Simulation summary

DFT-HSE06 run on rutile tin dioxide, Cr_Sn, charge -1, spin 3/2, about D2h symmetry, nucleus: O with 1 Cr at 2.02 Å and 2 Sn at 2.04 Å, 2.02 Å from the atom with the most spin, mean of 2 alike finished: Np↑ − Np↓ in the atom's PAW sphere = -0.005 electrons
DFT-HSE06 run on monoclinic HfO2 [P21/c], Sn on Hf's site next to Ta on Hf's site, charge 0, spin 1/2, about C1 symmetry, nucleus: O with 2 Hf at 2.03 to 2.10 Å and 1 Sn at 2.05 Å, 2.05 Å from the atom with the most spin (remark: this charge is never the stable one) finished: Np↑ − Np↓ in the atom's PAW sphere = 0.043 electrons
DFT-HSE06 run on wurtzite GaN [P63mc], Mn on Ga's site next to O on N's site, charge 0, spin 5/2, about Cs symmetry, nucleus: O with 3 Ga at 1.97 to 1.98 Å and 1 Mn at 2.16 Å, part of the defect, 2.16 Å from the atom with the most spin finished: Np↑ − Np↓ in the atom's PAW sphere = 0.027 electrons
DFT-HSE06 run on β-gallium oxide, Mg_Ga-Hf_Ga pair, charge +1, spin 1/2, on the Ga site with 6 O at a mean 2.00 Å and the Ga site with 6 O at a mean 2.00 Å, about C1 symmetry, nucleus: O with 3 Ga at 1.85 to 1.93 Å, 2.75 Å from the atom with the most spin finished: Np↑ − Np↓ in the atom's PAW sphere = 0.030 electrons
DFT-HSE06 run on Si2N2O [Cmc21], Co on Si's site, charge -1, spin 2, about C1 symmetry, nucleus: N with 2 Si at 1.68 Å and 1 Co at 1.88 Å, 1.88 Å from the atom with the most spin finished: Np↑ − Np↓ in the atom's PAW sphere = 0.125 electrons
DFT-HSE06 run on alpha-quartz SiO2 [P3221], Ge on Si's site next to Zr on Si's site, charge -1, spin 1/2, about C1 symmetry, nucleus: O with 1 Ge at 1.80 Å and 1 Zr at 1.92 Å, 1.8 Å from the atom with the most spin (remark: a lower, rearranged state exists) finished: Np↑ − Np↓ in the atom's PAW sphere = 0.017 electrons
DFT-HSE06 run on 2H-aluminum nitride, V_N-Y_Al pair, charge +2, spin 1/2, about Cs symmetry, nucleus: N with 4 Al at 1.84 to 1.92 Å, 1.84 Å from the atom with the most spin, mean of 2 alike finished: Np↑ − Np↓ in the atom's PAW sphere = 0.025 electrons
DFT-HSE06 run on ordered Hf0.5Zr0.5O2 [#7], W_Hf-C_O pair, polar orthorhombic phase, Hf and Zr in alternate (001) planes, charge +1, spin 1/2, on the O site with 2 Hf and 1 Zr at a mean 2.11 Å, about C1 symmetry, nucleus: O with 1 W at 2.01 Å and 2 Zr at 2.10 to 2.22 Å, 2.78 Å from the atom with the most spin (remark: this charge is never the stable one) finished: Np↑ − Np↓ in the atom's PAW sphere = 0.026 electrons